Crystal & System & Theory & Remark & Result \\
\hline
TiN(111), with a full layer of O in the places of the next N, and H on one O in three & N atom (in H5N2, which has no bond to the surface; bonded to 3 H and N; donating 2 H bonds to O) of reacted N2H4 (turned into H5N2 (with H from the slab, with no bond to the surface)), coverage 1.08 per nm² & r²SCAN ΔSCF on r²SCAN+rVV10 geometries & not checked against measurements; an idealized termination; other products may be lower & initial-state N 1s CLS vs N bonded to 2 H and N in N$_{2}$H$_{4}$(g), with the adsorbate-free surface work function Φ added 3.19 eV \\
dried a-SiO$_{2}$ with strained, exposed Si atoms and 1.4 free OH groups per nm² & N atom (bonded to 2 N) of intact adsorbed benzotriazole, coverage = 0.69/nm2 & r²SCAN ΔSCF on r²SCAN+rVV10 geometries & not checked against measurements; one small patch, and a learned potential made the glass; the surface is metastable, as it has a lower form & initial-state part of the N 1s shift (relative to N bonded to 2 N in gaseous benzotriazole) 2.60 eV \\
pristine ruthenium (0001) substrate & N atom (bonded to 2 C and Hf) of intact adsorbed Hf(NEtMe)4, coverage = 0.63/nm2 & r²SCAN ΔSCF on r²SCAN+rVV10 geometries & not checked against measurements & initial-state part of the N 1s shift (relative to N bonded to 2 C and Hf in gaseous Hf(NEtMe)4, after adding the adsorbate-free surface's work function) 1.75 eV \\